Simulation summary

## hydroxylated m-HfO2(-111) with terminal and bridging OH coverages of 2.3 and 2.3 nm⁻², Hf atom (in C5H5Hf; bonded to 5 C, and to 3 O of the surface) of the adsorbed product of the step O-H* + (O)2Hf(C5H5)(NMe2)* → (O)3Hf(C5H5)* + HNMe2 (earlier: HfCp(NMe2)3 binds at O-H and loses NMe2 as HNMe2, then the grafted group loses NMe2 as HNMe2 to another O-H), 0.76 nm⁻² coverage
PBEsol ΔSCF on r2SCAN+rVV10 geometries results
remark: not checked against measurements; the product may have lower forms; less sure for a transition metal in a compound
core-level Hf 4f7/2 binding-energy shift (relative to Hf bonded to 3 N and 5 C in gaseous HfCp(NMe2)3): 0.77 eV

## α-cristobalite SiO2(101) with 4.9 single silanols per nm², Hf atom (in C3H11HfO3Si; bonded to 3 O, and to 2 O of the surface) of the adsorbed product of the step Hf-O-H* + SiMe3(NMe2) → Hf-O-SiMe3* + HNMe2 (earlier: HfCl4 binds at O-H and loses Cl as HCl, then H2O replaces the grafted group's Cl with OH, releasing HCl (three times)), coverage 0.61 per nm²
r2SCAN ΔSCF on r2SCAN+rVV10 geometries results
remark: not checked against measurements; the product may have lower forms; less sure for a transition metal in a compound
core-level Hf 4f7/2 binding-energy shift (relative to Hf bonded to 4 Cl in gaseous HfCl4): -1.66 eV
initial-state part of the Hf 4f7/2 shift (relative to Hf bonded to 4 Cl in gaseous HfCl4): -1.40 eV
final-state (screening) part of the Hf 4f7/2 shift (relative to Hf bonded to 4 Cl in gaseous HfCl4): -0.26 eV